Computed values

With PBE+D3, we obtain for an ultrathin sheet of OSn a softest optical mode frequency at q = 0 (negative if unstable) of 88.29 cm⁻¹.

With r2SCAN, we obtain for HfN2V in P-6m2 an enthalpy of formation of -1.39 eV per atom.

With PBE, we obtain for Ba2BiNbO6 in P4/mmm a DOS within ~0.2 eV of E_F of 0.105 states/eV per atom.

Calculations on Ge2MgN4Pb in Cm (at 7.5 GPa) with PBE yield a V/N of 13.4 Å³/atom.

With PBE+D3(BJ), we obtain for GeOS in P4/nmm a mass per unit volume of 4.941 g/cm3, a ⟨d_NN⟩ of 2.264 Å, a lattice constant a of 3.346 Å, a lattice parameter c of 7.247 Å and a mean distance d_avg of the 4 nearest atoms from the Ge site of 2.026 Å.

With PBE+D3(BJ), we obtain for GaP in F-43m (on the lattice of GaAs) a Hill-averaged Poisson ratio of 0.117, a longitudinal wave velocity of the polycrystalline aggregate of 5.355 km/s, an isotropic aggregate V_S of 3.527 km/s and a Θ_D (elastic) of 404.9 K. Experimentally, unstrained GaP (F-43m) has a Poisson's ratio of 0.31 (single crystal), a longitudinal speed of sound of 6.33 km/s, a transverse speed of sound of 3.75 km/s and a Debye temperature of 444 K (from elastic constants).

With PBEsol, we obtain for an ultrathin sheet of ordered MoS0.5Se1.5 (remark: without LO-TO splitting) a highest-frequency Γ mode without LO–TO splitting of 414 cm⁻¹.

Calculations on AlGaIn2O6 in P-6m2 with MACE-MPA-0 (machine-learned potential) yield an enthalpy of formation of -2.15 eV per atom.